First-principles data

crystalline Zr3Mg/a-Al2O3 by DFT-r2SCAN (remark: a learned potential made the glass; this method failed its lab check) -> effective work function (EWF) 3.677 eV
crystalline MoPt/a-Al2O3 by DFT-r2SCAN (remark: a learned potential made the glass; this method failed its lab check) -> effective work function (EWF) 4.933 eV
crystalline V3MoC4 on amorphous Al2O3 with 4.5 O/nm² between them by DFT-r2SCAN (remark: a learned potential made the glass; this method failed its lab check) -> effective work function (EWF) 4.428 eV
Al3Ag/a-HfSiO4 by DFT-r2SCAN (remark: a learned potential made the glass; this method failed a lab check: effective work function on HfO₂) -> effective work function (EWF) 3.844 eV
trimolybdenum silicide/a-HfO2 by DFT-r2SCAN (remark: a learned potential made the glass; this method failed a lab check: effective work function on HfO₂) -> effective work function (EWF) 3.862 eV
crystalline NiPt/a-HfO2, interfacial oxygen 7 nm⁻² by DFT-r2SCAN (remark: a learned potential made the glass; this method failed its lab check) -> effective work function (EWF) 6.000 eV
crystalline Nb3HfN4/a-Al2O3, interfacial oxygen 7 nm⁻² by DFT-r2SCAN (remark: a learned potential made the glass; this method failed its lab check) -> effective work function (EWF) 5.652 eV
crystalline Ti3ZrC4 on amorphous HfO2 by DFT-r2SCAN (remark: a learned potential made the glass; this method failed its lab check) -> effective work function (EWF) 4.548 eV
HfW/a-Al2O3 by DFT-r2SCAN (remark: a learned potential made the glass; this method failed a lab check: effective work function on HfO₂) -> effective work function (EWF) 3.789 eV
W3Pt on amorphous Al2O3 by DFT-r2SCAN (remark: a learned potential made the glass; this method failed a lab check: effective work function on HfO₂) -> effective work function (EWF) 4.565 eV
crystalline Ta3MoN4/a-HfSiO4, interfacial oxygen 7 nm⁻² by DFT-r2SCAN (remark: a learned potential made the glass; this method failed its lab check) -> effective work function (EWF) 5.616 eV
largely disordered Hf3Ba/a-ZrO2, interfacial oxygen 2 nm⁻² by DFT-r2SCAN (remark: a learned potential made the glass; this method failed its lab check) -> effective work function (EWF) 3.667 eV
crystalline Ti3Tl/a-HfO2, interfacial oxygen 2 nm⁻² by DFT-r2SCAN (remark: a learned potential made the glass; this method failed its lab check) -> effective work function (EWF) 3.761 eV
Hf3Ti/a-HfO2 by DFT-r2SCAN (remark: a learned potential made the glass; this method failed a lab check: effective work function on HfO₂) -> effective work function (EWF) 3.616 eV
crystalline NiRe/a-ZrO2, interfacial oxygen 2 nm⁻² by DFT-r2SCAN (remark: a learned potential made the glass; this method failed its lab check) -> effective work function (EWF) 4.352 eV
crystalline HfWN2/a-Al2O3, interfacial oxygen 7 nm⁻² by DFT-r2SCAN (remark: a learned potential made the glass; this method failed its lab check) -> effective work function (EWF) 5.445 eV
crystalline tungsten carbide/a-ZrO2, interfacial oxygen 7 nm⁻² by DFT-r2SCAN (remark: a learned potential made the glass; this method failed its lab check) -> effective work function (EWF) 4.326 eV
crystalline Ti3AlN4/a-Al2O3, interfacial oxygen 4.5 nm⁻² by DFT-r2SCAN (remark: a learned potential made the glass; this method failed its lab check) -> effective work function (EWF) 5.180 eV
Ta3Ir/a-HfO2 by DFT-r2SCAN (remark: a learned potential made the glass; this method failed a lab check: effective work function on HfO₂) -> effective work function (EWF) 3.765 eV
largely disordered LuPt/a-HfO2 by DFT-r2SCAN (remark: a learned potential made the glass; this method failed its lab check) -> effective work function (EWF) 3.531 eV
crystalline Mo3TaN4/a-HfSiO4, interfacial oxygen 4.5 nm⁻² by DFT-r2SCAN (remark: a learned potential made the glass; this method failed its lab check) -> effective work function (EWF) 5.120 eV
W3Os/a-ZrO2 by DFT-r2SCAN (remark: a learned potential made the glass; this method failed a lab check: effective work function on HfO₂) -> effective work function (EWF) 4.165 eV
crystalline HfNbC2/a-ZrO2, interfacial oxygen 7 nm⁻² by DFT-r2SCAN (remark: a learned potential made the glass; this method failed its lab check) -> effective work function (EWF) 3.599 eV
largely disordered BeSr/a-Al2O3, interfacial oxygen 7 nm⁻² by DFT-r2SCAN (remark: a learned potential made the glass; this method failed its lab check) -> effective work function (EWF) 3.091 eV
crystalline Ti3VC4/a-ZrO2 by DFT-r2SCAN (remark: a learned potential made the glass; this method failed its lab check) -> effective work function (EWF) 4.576 eV
largely disordered BeNi/a-Al2O3, interfacial oxygen 4.5 nm⁻² by DFT-r2SCAN (remark: a learned potential made the glass; this method failed its lab check) -> effective work function (EWF) 4.821 eV
crystalline Ir3Ag on amorphous HfSiO4 with 2 O/nm² between them by DFT-r2SCAN (remark: a learned potential made the glass; this method failed its lab check) -> effective work function (EWF) 5.714 eV
crystalline IrPt/a-ZrO2, interfacial oxygen 4.5 nm⁻² by DFT-r2SCAN (remark: a learned potential made the glass; this method failed its lab check) -> effective work function (EWF) 5.653 eV
MgW/a-Al2O3 by DFT-r2SCAN (remark: a learned potential made the glass; this method failed a lab check: effective work function on HfO₂) -> effective work function (EWF) 3.365 eV
Re3Ta/a-Al2O3 by DFT-r2SCAN (remark: a learned potential made the glass; this method failed a lab check: effective work function on HfO₂) -> effective work function (EWF) 4.191 eV
WSi on amorphous HfO2 by DFT-r2SCAN (remark: a learned potential made the glass; this method failed a lab check: effective work function on HfO₂) -> effective work function (EWF) 4.002 eV
crystalline Hf3VN4/a-Al2O3 by DFT-r2SCAN (remark: a learned potential made the glass; this method failed its lab check) -> effective work function (EWF) 4.924 eV